Computed values

LDA gives MoSSe (P-6m2) (remark: doubtful) an electron effective mass m* of 0.61 mₑ.

PBE predicts that LaAgSeTe (P21/c) has an electron effective mass m* of 0.27 mₑ.

r2SCAN predicts that ordered CuIn0.5Ga0.5O2 (P-3m1, No. 164) has an electron effective mass m* of 0.48 mₑ.

LAK predicts that 1T-hafnium disulphide (under +2.25% shear between [1-100] and [0001]) (remark: doubtful) has an electron effective mass m* of 0.60 mₑ.

PBE gives zirconium germanate (Cmmm, No. 65) an electron effective mass m* of 0.37 mₑ.

vdW-DF-cx predicts that Ba2 S3 (I41md, No. 109) (ε = +4.5% along [001], all other strain components zero) has an electron effective mass m* of 0.60 mₑ.

LDA+U predicts that Ba1 Hf2 O6 Pb1 (P4/mmm, No. 123) (remark: doubtful) has an electron effective mass m* of 0.83 mₑ.

PBE gives Zn2SnO4 (Pbam) an electron effective mass m* of 0.16 mₑ. Measurements on Zn2SnO4 (Fd-3m) find an electron mass of 0.23 m_e.

PBE gives C2 Mg1 N4 Sn1 (C2/m, No. 12) an electron effective mass m* of 0.35 mₑ.

PBE predicts that Al1 La2 O6 Sc1 (P4/mmm, No. 123) (P = 8 GPa) has an electron effective mass m* of 0.60 mₑ.

rev-vdW-DF2 gives Bi1 O6 Sn2 Ta1 (Pmm2, No. 25) an electron effective mass m* of 0.60 mₑ.

r2SCAN gives Ba2 O6 Sb1 Ta1 (R-3, No. 148) an electron effective mass m* of 0.46 mₑ.